Calculated properties

Crystal & Space group & Case & Method & Remark & Distance from the Na atom to its nearest neighbour, O (charge +1) [Å] & Distance from the Na atom to its nearest neighbour, O (charge -1) [Å] \\
\hline
HfO4Zr & Cmmm & Na interstitial (Na_i) & DD-RSH-CAM & this charge state isn't settled & 2.02 & 2.02 \\